Crystal; Symmetry; Theory; Remark; Mixing energy relative to SiS2 and SiSe2 in the P21/c structure [meV/atom]
SiSeS; P21, No. 4; DFT-LDA; doubtful: it includes the strain energy of another functional's geometry; 4.483